Calculated properties

r2SCAN+D3(BJ) run on β-MoSi2 in P6222, No. 180, point defect O(Si), 1 in 18 finished: substitution energy = 1.47 eV
DFT-HSE06 run on RbScIn2Cl6 (rubidium scandium indium chloride) in R3, No. 146, neutral point defect V(Rb), 40-atom cell, from the pure elements (remark: doubtful: it includes the strain energy of another functional's geometry) finished: formation energy = 3.18 eV
DFT-PBEsol run on HfSHBr, point defect Nb(Hf) in a sheet, 1 in 9 finished: substitution energy = 2.71 eV
DFT-HSE06 run on α-cristobalite SiO2 in P41212 finished: calculated band gap = 7.40 eV; vs measured: SiO2 (quartz, P3121): band gap 9.0 eV (approximate)
DFT-PBEsol run on Sr-Ga-Al compound SrGa2Al6 in P4/mmm, No. 123, neutral point defect V(Al) (site 3 of 3), 36-atom cell (remark: doubtful) finished: density of states within about 0.4 eV of the Fermi level = 0.403 states/eV per atom
DFT-PBEsol run on Zr6PdTe2 (zirconium palladium telluride) in P-62m, No. 189 (remark: without LO-TO splitting) finished: highest zone-center phonon frequency = 219 cm-1
DFT-PBEsol run on Mo-Rh-Ni compound Mo2RhNi in I4/mmm, No. 139 finished: volume = 13.6 Å³/atom
PET-OMat-S (machine-learned potential) run on Au-Ag-Al compound Au4Ag3Al in P4/mmm, No. 123, neutral point defect V(Al), 32-atom cell, from the pure elements finished: formation energy = 0.51 eV
DFT-HSE06 run on W3Se2Te4 in P-6m2 finished: calculated widest gap near the Fermi level = 0.631 eV, calculated gap between filled and empty levels = 0.631 eV
HISS run on La-Ag-Al compound La5Ag4Al in P4/mmm, No. 123, (110)-oriented surface, 10.6 Å film finished: calculated band gap = 0.00 eV
DFT-r2SCAN run on Ta-Ru-Rh-Al compound TaRu2RhAl2 in P4mm, No. 99, neutral point defect Rh(Ru) (site 2 of 4), 48-atom cell finished: density of states within about 0.4 eV of the Fermi level = 0.528 states/eV per atom
DFT-r2SCAN run on Ni-Pd-Al-Ga compound Ni8Pd2Al5Ga in I4/mmm, No. 139 finished: density of states within about 0.4 eV of the Fermi level = 0.404 states/eV per atom, energy of mixing from Ni4PdAl3 and Ni4PdGa3 in the P4/mmm structure = -5.239 meV/atom